DFT results

formula & symmetry & system & method & result \\
\hline
2H-tungsten ditelluride & - & Se-on-W substitution, 5.56% Se & rev-vdW-DF2 & calculated energy gap between occupied and unoccupied states 0.000 eV \\
Na$_{2}$MnGeO$_{4}$ & Pc & neutral Na vacancy (site 1 of 2), 32-atom cell & DD-RSH-CAM & calculated energy gap between occupied and unoccupied states 2.700 eV; cell spin magnetic moment 19 μB; highest spin moment of any atom 4.343 μB \\